Computed values

We ran r2SCAN+rVV10 on CsTb2Ag3Se5 in Cmcm (remark: 4f levels left out) and found that its energy above the ground-state hull is 0.0 meV per atom and its theoretical density is 6.78 g/cm3.

When tetragonal Ti5Ru4Zn in P4/mmm is calculated with r2SCAN, the NN Ti–Ru separation is 2.64 angstrom and the NN Ti–Zn separation is 2.70 angstrom.